First-principles data

Within WC, a (001)-oriented surface of PdHg (P2₁3) (5.2 Å thick layer) (remark: doubtful) is found to have a work function Φ of 3.9 eV.
Within DFT-LDA, a (10-10)-oriented surface of NiCu₅ (P-3m1) (4.3 Å thick layer) is found to have a work function Φ of 4.8 eV.